According to optB88-vdW//rev-vdW-DF2, I(ads) on TaSi2(10-12) (Si termination, CH3 precoverage 7.9 nm⁻²) (in-plane cell area 1.53 nm²) (remark: the same calculation in rev-vdW-DF2 missed its lab check on clean surfaces; the surface itself rearranges; an adsorbed state may be short-lived; the layer has a lower arrangement that the search missed) has an adsorption energy (negative values indicate binding) of -2.37 eV and an adsorption energy relative to that on the clean surface (positive = destabilized) of 0.38 eV. According to harmonic transition-state theory on optB88-vdW//rev-vdW-DF2, the reaction Mo(C6H6)2* + O* → Mo(cyclo[CCHCHCHCHCH])(C6H6)* + OH* on Mo(111) (remark: the same calculation in rev-vdW-DF2 missed its lab check on barriers) has a log10 of the forward rate constant in s⁻¹ at 200 °C, per site at unit coverages of 4.3, a log10 of the forward rate constant in s⁻¹ at 300 °C, per site at unit coverages of 5.8 and a log10 of the forward rate constant in s⁻¹ at 400 °C, per site at unit coverages of 6.8. According to RPBE, a regular Si-Si bond near the interface of SiO2 on Si(001) (model 2) (1.9 Å into the Si from interface 1, total charge 0, reaction: Si-Si + HCl → Si-Cl + H-Si) (remark: one path at one site in one model; not checked against measurements) has a forward reaction barrier of 0.75 eV, a reverse activation energy of 1.26 eV and a reaction energy, ΔE of -0.51 eV. At the r2SCAN meta-GGA level, InGaZnO4 (R3m) with B on 11.1% of the Zn sites (1.4×10²¹ cm⁻³) (crystal with Ga and Zn in separate layers, periodic array of neutral dopants, at the undoped r2SCAN lattice, site symmetry m, no spin-orbit coupling) (remark: not checked against measurements; another form is close in energy, and other methods may prefer it) shows a band velocity at the Fermi surface normalized to the undoped band's (corrected for the dopant array's band folding) of 0.98, an unfolded spectral weight at the Fermi level of 94 %, a B-projected weight of the band at E_F of 0.4 % and a projected weight of the undoped band on the atom to be replaced, at the Fermi surface of 0.8 %. At the ωB97M-V/SMD//B3LYP-D4 level, the aqueous cleavage of the Si-O bond of Si(OH)3-OSiH3 (a cluster model of SiO2) by H3PO4 (4 further explicit waters, etchant at 1 mol/L, associative path) (remark: this method missed its lab check) shows a contribution of the gas-phase electronic energy to Δ‡G at T = 25 °C of -56.5 kJ mol⁻¹, a ΔΔG‡_solv (continuum model, 25 °C) of 59.7 kJ mol⁻¹, a ZPE correction to the activation free energy at 25 °C of 5.4 kJ mol⁻¹, a thermal enthalpy contribution to the Gibbs free energy of activation at 25 °C of -6.0 kJ mol⁻¹ and an entropy correction (-TΔS) to the Gibbs activation energy at 25 °C of 69.5 kJ mol⁻¹. At the r2SCAN meta-GGA level, intermetallic NbAl3 (No. 139) (D0₂₂-type, tensile strain along [111] with all other stress components relaxed) (remark: past the first instability in r2SCAN) shows a length of the most stretched Nb–Al bond at 15% tensile strain of 3.221 Å, a length of the most stretched Nb–Al bond at 17.5% tensile strain of 3.279 Å, a length of the most stretched Nb–Al bond at 20% tensile strain of 3.336 Å, a length of the most stretched Nb–Al bond at 22.5% tensile strain of 3.394 Å, a length of the most stretched Nb–Al bond at 25% tensile strain of 3.451 Å and a length of the most stretched Nb–Al bond at 27.5% tensile strain of 3.510 Å. According to r2SCAN meta-GGA, an O atom (bonded to 2 In and 1 Ga; 3.18 Å from the defect) at an O vacancy (charge 0; the missing O was bonded to 4 In; nearest metals In at 1.7 Å, In at 2.3 Å, In at 2.6 Å, In at 2.7 Å and Ga at 2.9 Å) in In-Ga-O in the amorphous phase (In:Ga at. ratio 3:1) (remark: not checked against measurements; a learned potential made the glass; it may ionize in a larger cell; with the core hole its sign may differ) has an O 1s BE shift (initial state only) vs. mean O BE of the defect-free film of -0.13 eV and an O 1s BE shift (initial state only, same atom, defective minus pristine) of 0.12 eV. At the HISS level, a zinc substitutional on gallium complexed with an arsenic-site vacancy (Zn_Ga–V_As) in ZB GaAs (total magnetic moment 1 μB for q = -1 and 0 μB for q = -2) (remark: one charge is never the lowest (negative U); one vibration describes it poorly; such barriers missed their lab check, and real ones can be far lower) shows a height of the crossing point above the initial-state minimum in the configuration coordinate diagram, electron capture at q = -1 of 0.06 eV and a non-radiative electron-capture barrier by Marcus theory, starting from charge state -1 of 0.02 eV. According to HSE06 hybrid DFT, a phosphorus substitutional on arsenic (P_As) in ordered Ga0.875Al0.125As (No. 216) (site 16e of an ordered alloy, neighbours 1×Al and 3×Ga, ⟨d⟩ = 2.45 Å, all Δμ = 0 (elemental references)) (remark: not checked against measurements) has a defect formation energy at mid-gap of -0.13 eV, a thermodynamically stable charge state at E_F = E_VBM + E_g/2 of 0.00 e and a formation energy at the VBM for charge state 0 of -0.13 eV. At the rev-vdW-DF2//r²SCAN+rVV10 level, the reaction O-H* + O-Sn(OH)3* → (O)2Sn(OH)2* + H2O (condensation; following O-H* + SnCl4 → O-SnCl3* + HCl and then O-SnCl3* + H2O → O-SnCl2(OH)* + HCl and then O-SnCl2(OH)* + H2O → O-SnCl(OH)2* + HCl and then O-SnCl(OH)2* + H2O → O-Sn(OH)3* + HCl; the grafted Sn is bonded to one O and one OH of the surface) on a-SiO2 at a surface coverage of 4.1 OH/nm² (in-plane supercell area of 1.45 nm²) (remark: not checked against measurements; one patch of a glass that a learned potential made) shows an energy of reaction including desorption of the gaseous product of 0.41 eV, a reaction energy excluding product desorption of -0.36 eV and a desorption energy of the gaseous byproduct of 0.78 eV. At the harmonic transition-state theory on optB88-vdW//rev-vdW-DF2 level, the reaction CHN(C)CHCHN* → CHCHN* + CHNC* on Co/Si-terminated CoSi2(110) (remark: the same calculation in rev-vdW-DF2 missed its lab check on barriers; the surface itself rearranges; the barrier may be far too high, as the path may not begin at the reactant's lowest pose) shows a log10 of the forward rate constant in s⁻¹ at 200 °C of 6.0, a log10 of the forward rate constant in s⁻¹ at 300 °C of 7.3 and a log10 of the forward rate constant in s⁻¹ at 400 °C of 8.2. At the r²SCAN+rVV10 level, the reaction O-H* + SnMe(NMe2)3 → O-SnMe(NMe2)2* + HNMe2 (first ligand exchange) on hydroxylated α-Al2O3(0001), with 15.3 bridging OH per nm² (1.37 nm² cell) (remark: other bonds change too) shows a zero-point vibrational energy (ZPVE) correction to the energy of reaction, from separated reactants to separated products of 0.05 eV. According to r²SCAN+rVV10, Si2Cl6 adsorbed on bare hexagonal La2O3(0001) (coverage 0.83 per nm², intact) (remark: at best metastable, as a reacted form is lower in r2SCAN+rVV10) has a shortest interfacial Cl-La bond, adsorbate Cl to substrate La of 2.95 Å, a shortest interfacial Si-O bond, adsorbate Si to substrate O of 1.66 Å, a largest Si-Cl bond length change upon adsorption of 0.183 Å and a largest Si-Si bond length change, adsorbed minus free molecule of 0.040 Å. According to r²SCAN+rVV10 on rev-vdW-DF2 geometries, an ordered monolayer of the phosphonic acid C11H23O3P (R-PO(OH)2 → RPO3H* + ½ H2, R = undec-10-enyl) on bare Cu(100) (3.94 molecules per nm², 1 per cell) (remark: not checked against measurements) has an energy change per molecule on reaction of the gas with the uncoated surface (negative if energy is released) of -2.77 eV and a bare-substrate work function of 4.66 eV. At the PBEsol on rescaled r²SCAN geometries level, an unsupported (100) film with a thickness of 0.67 nm, made of niobium phosphide NbP (No. 109) (4 layers of atoms, upper face decorated with ordered nitrogen adatoms (2.6 nm⁻²), J ∥ [010], T = 300 K) (remark: not checked against measurements; functionals differ widely on its moments) shows a ballistic Landauer conductance per unit width at μ − E_F = -0.2 eV of 3.66 G₀/nm, a ballistic Landauer conductance per unit width at μ − E_F = -0.1 eV of 3.75 G₀/nm, a ballistic Landauer conductance per unit width at μ − E_F = +0.1 eV of 2.95 G₀/nm and a ballistic Landauer conductance per unit width at μ − E_F = +0.2 eV of 2.92 G₀/nm. According to HISS, a Si vacancy with added H near the interface of SiO2 on Si0.75Ge0.25(001) strained to Si (0.9 Å from interface 1 on the Si0.75Ge0.25 side) (remark: one site in one model; the defect moves or rebonds away from this site; includes a wider rearrangement of the stack; the passivant doesn't stay bonded at the defect; not checked against measurements) has a ΔE(passivation) with H2 molecules as the source or sink of atoms, for ε_F at midgap in Si0.75Ge0.25 (negative values exothermic) of -1.00 eV. According to HISS, Mg on Ti's site in anatase TiO2 (I41/amd) (net spin 1 μB at charge +1 and 0 μB at charge 0) (remark: the same atoms are lower as another defect; such values missed their lab check) has a photon energy of vertical emission on electron capture at charge +1, if radiative of 1.29 eV. At the LAK on r²SCAN geometries level, a Ga atom (bonded to 4 O at 1.81 to 1.89 Å) in In-Ga-O in the amorphous phase (In:Ga at. ratio 1:5) (quenched sample no. 7, free of defects) (remark: such values missed their lab check; a learned potential made the glass) shows a nuclear quadrupole coupling constant C_Q of ⁷¹Ga of 33.4 MHz. According to LAK on r²SCAN geometries, an O atom (bonded to 2 In and 2 Zn at 1.97 to 2.24 Å) in In-Zn-O in the amorphous phase (In:Zn at. ratio 1:1) (quenched sample no. 6, free of defects) (remark: such values missed their lab check; a learned potential made the glass) has a NQCC C_Q for ¹⁷O of 3.03 MHz. At the RPBE level, intermetallic PtAl2 (No. 225) (fluorite structure, [100] tension at a constant hydrostatic pressure of 8 GPa, other stress components relaxed, stress and strain relative to the hydrostatic state) (remark: past the first instability in r2SCAN) shows a σ_true at 10% tensile strain of 7.16 GPa, a σ_true at 12.5% tensile strain of 8.62 GPa, a σ_true at 15% tensile strain of 10.5 GPa, a σ_true at 17.5% tensile strain of 12.3 GPa, a σ_true at 20% tensile strain of 14.6 GPa and a σ_true at 22.5% tensile strain of 17.0 GPa. At the PBEsol on HSE06 geometries level, a chlorine substitutional on carbon complexed with a titanium substitutional on silicon (Cl_C–Ti_Si) in 4H-SiC (4H polytype, charge +2, spin 1/2, on the quasi-cubic site of C and the quasi-cubic site of Si, about Cs symmetry, nucleus: Ti with 4 C at 1.96 to 2.34 Å, 1 Cl at 2.42 Å and 1 Si at 2.62 Å, part of the defect and with the most spin) (remark: not checked against measurements) shows a ⁴⁷Ti quadrupolar coupling constant of 56.7 MHz. At the HSE06 on r²SCAN geometries level, silver diffusing interstitially in molybdenum carbide MoC (No. 187) (remark: not checked against measurements; a hybrid on so coarse a k-mesh is unreliable in a metal) shows an E_m in the (001) plane of 2.04 eV. At the DD-PBE0 on HSE06 geometries level, a germanium substitutional on aluminum complexed with a sulfur substitutional on nitrogen (Ge_Al–S_N) in 2H-AlN (charge +1, spin 1/2, about Cs symmetry, nucleus: Al with 4 N at 1.88 to 1.92 Å, 2.67 Å from the atom with the most spin, mean of 2 alike) (remark: this charge is never the stable one) shows an e²qQ/h of ²⁷Al of -2.74 MHz and a Voronoi spin population of the atom of 0.046 electrons. At the optB88-vdW//rev-vdW-DF2 level, HI adsorbed on Rh(111) precovered with 1.9 (MeCp) per nm² (1.57 nm² cell) (remark: the same calculation in rev-vdW-DF2 missed its lab check on clean surfaces; a bond is so stretched that an adsorbate may be little more than its pieces; includes a transfer of charge that depends on the cell, and is probably overstated; an adsorbed state may be short-lived; the clean surface's cell may differ in width) shows an adsorption energy relative to that on the clean surface (positive = destabilized) of -0.03 eV. At the r2SCAN meta-GGA level, an O atom (bonded to 2 Ga and 1 Zn; to 1 In, 2 Ga and 1 Zn without the defect; 2.80 Å from the defect) at interstitial H (charge +1; as a hydroxyl; nearest metals Ga at 2.5 Å, Ga at 2.6 Å, Ga at 2.6 Å, Zn at 2.7 Å and In at 2.8 Å) in amorphous indium gallium zinc oxide with an atomic ratio of In:Ga:Zn = 2:3:1 (remark: such values missed their lab check; a learned potential made the glass; the sign means little, as η is near 1) shows a NQCC C_Q for ¹⁷O of -3.74 MHz and an EFG asymmetry parameter η of 0.94. At the HSE06 on r²SCAN geometries level, a Ga atom (bonded to 4 O; 3.84 Å from the defect) at an O vacancy with one H 2.5 Å away (charge -1; as H on metal; the missing O was bonded to 3 Ga; the metals nearest to the vacant site are Ga at 1.1 Å, Ga at 1.6 Å, Ga at 2.5 Å, Ga at 3.1 Å and Ga at 3.4 Å) in amorphous Ga2O3 (remark: such values missed their lab check; a learned potential made the glass; metals trap two of the electrons) shows a nuclear quadrupole coupling constant C_Q of ⁷¹Ga of -12.2 MHz. At the ωB97M-V/SMD//B3LYP-D4 level, the aqueous oxidation of the Si-Si bond of SiF-Si at a corner of a ten-atom cage cut from silicon and capped with H, as on a (111) face (a cluster model of silicon) by H2O2 with NH3 (3 further explicit waters, etchant at 1 mol/L, its parts already together, multistep oxidation) (remark: this method missed its lab check) shows a contribution of the gas-phase electronic energy to Δ‡G at T = 25 °C of -8.9 kJ mol⁻¹, a ΔΔG‡_solv (continuum model, 25 °C) of 0.5 kJ mol⁻¹, a ZPE correction to the activation free energy at 25 °C of -4.8 kJ mol⁻¹, a thermal enthalpy contribution to the Gibbs free energy of activation at 25 °C of 2.7 kJ mol⁻¹ and an entropy correction (-TΔS) to the Gibbs activation energy at 25 °C of 51.3 kJ mol⁻¹. According to r2SCAN meta-GGA, substitutional boron complexed with substitutional beryllium (B_C–Be_C) in C (No. 227) (most stable geometry for each charge state) (remark: the pair may not be bound) has an E(-1/-2) - E_VBM of 2.89 eV, a ∂(ε(-1/-2) − E_VBM)/∂P of 0 meV/GPa and a rate of change with pressure of E_C − E_T for the (-1/-2) level of 5 meV/GPa. According to LAK on r²SCAN geometries, an In atom (with a share of the trapped electrons; neighbours O at 2.17, 2.19, 2.29 and 2.32 Å; nearest metal Zn at 2.57 Å; 4.3 Å from the defect) at interstitial H (charge -1; as a hydroxyl; nearest metals Zn at 2.3 Å, Ga at 2.3 Å, In at 2.5 Å, Ga at 2.8 Å and Ga at 3.0 Å) in amorphous In-Ga-Zn oxide (In:Ga:Zn = 1:4:1) (remark: such values missed their lab check, which had only other elements; a learned potential made the glass; metals trap two of the electrons, and in HSE06 such forms are almost never as stable as charge +1) has a ¹¹⁵In nuclear quadrupole coupling constant (C_Q) of 393 MHz and an EFG asymmetry parameter η of 0.36. According to B2GP-PLYP-D3(BJ)//ωB97X-D3(BJ), gaseous CoCp(NMe3) (name: (cyclopentadienyl)(trimethylamine)cobalt) (remark: not checked against measurements; the ion is at best metastable) has a vertical photodetachment energy of the anion (loosely associated fragments) of 0.92 eV. According to r²SCAN+rVV10 on r²SCAN geometries, an extra La atom in amorphous Ta3N5 (charge +3, Fermi level at mid-gap, mean over cells' lowest sites) (remark: not checked against measurements; a learned potential made the glass) has an E_sol (ref. bulk La) of -6.58 eV and a solution energy relative to a free La atom of -10.80 eV. According to r²SCAN+rVV10, one Nb atom on suspended single-layer 1H-MoTe2 with two vertically aligned Te vacancies, one per face (remark: this method missed its lab check) has an E_sheet + E_free atom − E_sheet+atom at the most stable site of 5.81 eV, a relative energy of the permeation transition state (reference: isolated atom) of -4.91 eV, an adsorption energy at the most stable site relative to bulk Nb, negative if more stable than the bulk of 0.95 eV, an E_f of the penetration transition state (μ_Nb = bulk Nb) of 1.85 eV, an energy of the lowest-energy site referenced to the adatom on the pristine sheet of -3.65 eV and an energy change from an adatom on the pristine sheet to the transition state for crossing the sheet of -2.75 eV.